HSE06 (relaxed in HSE06) run on vacancy–hydrogen complex with two H in one V_O in low-density amorphous InGaZnO₄ (4.75 g/cm³) (remark: a learned potential made the glass; not checked against measurements) finished: standard deviation over sites of the lowest single-hop migration barrier for H moving between metal atoms, charge state 0 = 0.31 eV